Computed values

triclinic C16H11ClO (space group P1, No. 1), +0.5% biaxial strain in the (001) plane; HSE06+D3(BJ) (remark: doubtful); electron band mass: 5.48 mₑ
trigonal MgBAsO5 (space group P3121, No. 152); GGA-PBEsol; electron band mass: 0.43 mₑ
AuCdAlTe3 (space group Cm); HSE; electron band mass: 0.09 mₑ
trigonal AlGaN2 (space group P3m1, No. 156), -2.4% uniaxial strain along [11-20]; r²SCAN; electron band mass: 0.26 mₑ
triclinic C10H10O4Se2 (space group P-1, No. 2); r2SCAN+D3(BJ) (remark: doubtful); electron band mass: 1.68 mₑ
rhombohedral MgGaSbS (space group R3m, No. 160); DFT-LDA (remark: doubtful); electron band mass: 0.27 mₑ
C2H4N2O2 (space group P21/c); rVV10; electron band mass: 1.31 mₑ
monoclinic PbCd3S4 (space group Pm, No. 6), +2.25% biaxial strain in the (001) plane; TM (remark: doubtful: it relaxed to a cell whose proportions differ from the given one's by over 8%); electron band mass: 0.35 mₑ
C6H12Se2 (space group P-1); HSE06+D3; electron band mass: 2.54 mₑ
monoclinic LiAlSiGeO6 (space group P2, No. 3), -0.5% biaxial strain in the (010) plane; GGA-PBEsol; electron band mass: 0.52 mₑ
triclinic C14H12O8S4 (space group P-1, No. 2), +3.6% uniaxial strain along [100], other dimensions held; r²SCAN (remark: doubtful); electron band mass: 3.22 mₑ
chalcopyrite-type zinc silicon phosphide, +1.6% biaxial strain in the (001) plane; GGA-PBEsol; electron band mass: 0.36 mₑ [experiment: unstrained ZnSiP2 (I-42d): electron mass = 0.11 m_e (300 K, Hall effect)]
CsRbCaFeH6 (space group P3m1); r²SCAN; electron band mass: 0.61 mₑ
trigonal Ac2SeTeBr2 (space group P-3m1, No. 164); M06-SX; electron band mass: 0.28 mₑ
Sn4Se3Te, sheet, +2.25% biaxial strain in its plane; SCAN+rVV10; electron band mass: 0.19 mₑ
Ge8H24N6NiO4 (space group P-1); LDA+U (remark: doubtful); electron band mass: 3.47 mₑ
trigonal Cs3H2F (space group P-3m1, No. 164); DFT-LDA; electron band mass: 0.51 mₑ
hexagonal RbPbBi (space group P63mc, No. 186); HSE; electron band mass: 1.95 mₑ
monoclinic Y2C3N6 (space group C2/m, No. 12), +1.2% biaxial strain in the (001) plane; GGA-PBEsol; electron band mass: 0.77 mₑ
tetragonal calcium indate (space group I4/mmm, No. 139); GGA-PBEsol; electron band mass: 0.19 mₑ
monoclinic C7H8Te (space group P21, No. 4), on the lattice of C7H8Se; rVV10 (remark: doubtful); electron band mass: 2.21 mₑ
delafossite CuGaO2 (space group R-3m), -0.75% uniaxial strain along [11-20]; GGA-PBEsol; electron band mass: 0.47 mₑ
n-butane (C4H10), at 1 GPa; HISS; electron band mass: 1.78 mₑ
rhombohedral thallium bismuth sulfide (space group R3m, No. 160); HSE; electron band mass: 0.22 mₑ
rhombohedral COSe (space group R3m, No. 160); TASK (remark: doubtful); electron band mass: 2.70 mₑ
LiZn2AlSe4 (space group I-4); r²SCAN; electron band mass: 0.19 mₑ
monoclinic Ba5BiPO2 (space group Cm, No. 8); r²SCAN; electron band mass: 0.76 mₑ
trigonal Al5InSb2As4 (space group P3m1, No. 156); r²SCAN; electron band mass: 0.11 mₑ
trigonal Ca2NiPtO6 (space group P-3m1, No. 164); mBEEF; electron band mass: 1.28 mₑ
tetragonal Na2AlBSe4 (space group I-4, No. 82); GGA-PBEsol; electron band mass: 0.22 mₑ
ZnB2O4 (space group I4/m); PBEsol+D3(BJ); electron band mass: 0.62 mₑ
rhombohedral CdSnCl6 (space group R-3, No. 148); r²SCAN; electron band mass: 0.51 mₑ